According to v2-sregTM, orthorhombic AgAlO2 ([010] axis strained uniaxially by +1.5%) has a median photon energy of the optical transitions of 7.557 eV.
At the rVV10 level, C5H3IN2O2 (P1) (under 4 GPa) shows a median photon energy of the optical transitions of 4.084 eV.